DFT results

gas-phase reaction TeMeCl → TeCl + Me
functional: a collision-limit estimate on CCSD(T)//PBE0-D3(BJ)
remark: not checked against measurements; spin-orbit coupling is treated only roughly
upper-limit estimate of log10(k_∞ / s⁻¹) at T = 200 °C: -7.3
upper-limit estimate of log10(k_∞ / s⁻¹) at T = 300 °C: -3.1
upper-limit estimate of log10(k_∞ / s⁻¹) at T = 400 °C: -0.1

interstitial H in amorphous In-Ga-Zn oxide (In:Ga:Zn = 1:3:2)
functional: HSE06 (relaxed in HSE06) + transition-state theory with r2SCAN prefactors
remark: a learned potential made the glass; the activation energy is too high, to judge by measurements
standard deviation across samples of the Arrhenius activation energy of defect diffusion, charge state +1, 100 to 400 °C: 0.21 eV

reaction Ir(acac)* + O* → Ir(CH3C(O)CC(CH3)O)* + OH* on Ir(111), acac: acetylacetonate
functional: rev-vdW-DF2
remark: this method puts whole depositions too far uphill
reaction energy with each species adsorbed separately: 0.07 eV

α-cristobalite SiO2(101) with 4.9 single silanols per nm², surface O atom (bonded to H, and to S of the adsorbate; accepting an H bond from O, donating an H bond to O; 0.5 Å above the adsorbate-free surface's top heavy atom) beside reacted atomic S (turned into HOS (with OH from the slab, on Si)), coverage 0.61 per nm²
functional: r2SCAN on r2SCAN+rVV10 geometries
remark: other products may be lower
ground-state partial charge on O from Bader analysis: -1.22 e
O Bader charge (core-hole state, incl. hole charge): -0.76 e

chlorine-covered germanium (111) surface, reaction H2(g) + Cl* → H* + HCl(g) (exchange with a surface group; the two bonds swap partners) at a surface Ge atom, 1.25 nm² cell
functional: RPBE//r2SCAN+rVV10
remark: not checked against measurements
activation energy from the adsorbed state: 2.17 eV
transition-state energy relative to the separated reactants: 2.18 eV
ΔE‡_rev (adsorbed products): 1.89 eV

zinc-blende CdTe [F-43m], interstitial H, charge +1, C3v symmetry, local vibrational mode: the 2nd highest of 2, a bend or wag of H across its bond to Te, 2-fold degenerate
functional: DFT (r2SCAN)
vibrational frequency in the harmonic approximation: 316 1/cm
vibrational wavenumber in the harmonic approximation using a cell with 64 sites and a single k point: 316 1/cm
harmonic LVM frequency ω after D-for-H substitution at the defect: 228 1/cm

Pd₂Si (dipalladium silicide) [P6̄2m], randomly located oxygen interstitial defects (O_i), 12.2 per 100 lattice sites, atoms at rest, averaged over directions
functional: r2SCAN + Kubo-Greenwood on PBEsol geometries
remark: not checked against measurements; from only two cells; part may come from the host's own distortion; the lattice partly rebuilt itself on relaxing; a cell changed shape, which a film might not allow
residual electrical resistivity: 197 μΩ cm
ratio of residual resistivity ρ_0 to defect content: 16 μΩ cm per % of sites

the reaction Zn(C2H5)2F* + MoOF3* → MoO(C2H5)F3* + Zn(C2H5)F* on Mo(110)
functional: harmonic transition-state theory on r2SCAN+rVV10//rev-vdW-DF2
remark: the same calculation in rev-vdW-DF2 missed its lab check on barriers; the barrier may be far too high, as the path may not begin at the reactant's lowest pose; only an estimate, as no saddle converged
log10 of the reverse rate coefficient in s⁻¹ per surface site at 300 °C, for unit coverages of the reacting species: 3.0

gas-phase reaction Si(tBu)Cl3 → SiCl3 + tBu
functional: a collision-limit estimate on ωB97M(2)//PBE0-D3(BJ)
remark: not checked against measurements
upper-limit estimate of log10(k_∞ / s⁻¹) at T = 200 °C: -20.0
upper-limit estimate of log10(k_∞ / s⁻¹) at T = 300 °C: -12.9
upper-limit estimate of log10(k_∞ / s⁻¹) at T = 400 °C: -8.0

zb-Al₀.₇₅Sc₀.₂₅N:Lu with Lu on 12.5% of cation sites, stress-free, one quasi-random Al30Sc12Lu6N48 cell
functional: HSE06 on r2SCAN+rVV10 geometries
remark: not checked against measurements
ΔE_v relative to wurtzite (anion alignment): -0.09 eV
lowest unoccupied level relative to that of the wurtzite phase, aligned at the anions: -0.77 eV

V_O–H complex near the a-Al₂O₃/a-InGaZn₄O₇ interface, 1.9 Å into the amorphous Al2O3 from interface 1
functional: TASK
remark: one site in one model; shallow levels aren't counted; the passivant doesn't stay bonded at the defect
stable charge state at the a-InGaZn₄O₇ VBM: 3 e
stable charge q with the Fermi energy at the amorphous InGaZn₄O₇ conduction-band edge: 1 e

the reaction SiH2F2* → SiHF2* + H* on Ru(0001)
functional: r2SCAN+rVV10//rev-vdW-DF2
remark: the same calculation in rev-vdW-DF2 missed its lab check; it probably has a faster way to split; no saddle was found on the path; a reactant or product has no intact minimum
energy of the highest point on the proposed path relative to the gas-phase reactant: -0.31 eV